Calculated properties

Sr₂LaIr (Amm2) by r2SCAN+rVV10 => Fermi-level DOS including spin-orbit effects 0.52 per eV per atom